We ran SevenNet-l3i5 (machine-learned potential) on MgGa2Te4 (space group I422) (at 4 GPa) and found that its mean atomic volume is 27 Å3/atom.

When La3Pd4Ag4 (space group Immm, No. 71) is calculated with OFR2, the mean atomic volume is 21 Å3/atom.

We ran hybrid DFT (HSE06) on Y2S2Se (space group C2/m, No. 12) and found that its mean atomic volume is 27 Å3/atom.

When Pt2Ni3Pb4 (space group P3m1, No. 156) is calculated with DFT (r2SCAN), the mean atomic volume is 19 Å3/atom.

We ran DFT (r2SCAN) on Ti7Ru (space group I4/mmm, No. 139) and found that its mean atomic volume is 16 Å3/atom.

We ran r2SCAN+D3(BJ) on TiP2O6F2 (space group P-3, No. 147) and found that its mean atomic volume is 13 Å3/atom.

When ordered In0.2Al0.8P0.2Sb0.8 (space group I-4, No. 82) (at 1 GPa) is calculated with BLYP+D3, the mean atomic volume is 29 Å3/atom.

When ZnNbF6 (space group Fm-3m, No. 225) (-1% biaxial strain in the (001) plane) is calculated with DFT (r2SCAN), the mean atomic volume is 16 Å3/atom.

When FePt2Ni (space group P2/m, No. 10) is calculated with SevenNet-l3i5 (machine-learned potential), the mean atomic volume is 14 Å3/atom.

When LiYbO2 (space group R-3m) is calculated with DFT-PBEsol, the mean atomic volume is 11 Å3/atom.

We ran DFT-PBEsol on B6As5Sb (space group Pm, No. 6) (-1% biaxial strain in the (100) plane) and found that its mean atomic volume is 14 Å3/atom.

When Rh7Zn (space group Fm-3m, No. 225) is calculated with GFN1-xTB (tight binding), the mean atomic volume is 14 Å3/atom.

We ran r2SCAN-L on Pt2B (space group P63/mmc, No. 194) and found that its mean atomic volume is 13 Å3/atom.

We ran DFT-PBEsol on CrRuIrGa (space group R3m, No. 160) (-1% uniaxial strain along [1-100]) and found that its mean atomic volume is 13 Å3/atom.

We ran MACE-MPA-0 (machine-learned potential) on K2NaTa3O9 (space group P-3m1) (-2.4% biaxial strain in the (0001) plane) and found that its mean atomic volume is 13 Å3/atom.

We ran DFT-PBEsol on ordered Mg0.5Zn0.5S0.5Se0.5 (space group P2/m, No. 10) (at 6 GPa) and found that its mean atomic volume is 17 Å3/atom.

We ran DFT-PBEsol on ErB2C (space group Pmma) and found that its mean atomic volume is 11 Å3/atom.

We ran DFT-PBEsol on Y6Ir3CoNi2Zn3 (space group Imm2, No. 44) (-0.75% uniaxial strain along [001]) and found that its mean atomic volume is 19 Å3/atom.

We ran DFT-PBEsol on MoMnCl5 (space group C2/c, No. 15) and found that its mean atomic volume is 26 Å3/atom.

When RuRhCo6 (space group Pmm2, No. 25) (+2% biaxial strain in the (001) plane) is calculated with PET-OMat-S (machine-learned potential), the mean atomic volume is 12 Å3/atom.

When Ti2BiSb3 (space group Fmm2, No. 42) (-0.5% biaxial strain in the (001) plane) is calculated with vdW-DF, the mean atomic volume is 24 Å3/atom.

When Pd2Cu2Sn (space group C2/m, No. 12) (+2% biaxial strain in the (001) plane) is calculated with DFT (r2SCAN), the mean atomic volume is 15 Å3/atom.

We ran DFT-PBEsol on stannite Cu2ZnGeS4 (space group I-42m) and found that its mean atomic volume is 18 Å3/atom.

We ran DFT-PBEsol on Rh3Pt2Ni (space group P3m1) (remark: not the ground state) and found that its mean atomic volume is 14 Å3/atom.